Compound, Symmetry, Case, Functional, Strain energy per atom [meV atom⁻¹], Direction-averaged in-plane stress σip (positive for tension) [GPa]
InGaAsSb, R3m, +1.5% biaxial strain in the (0001) plane, GGA-PBE, 4.104, 1.484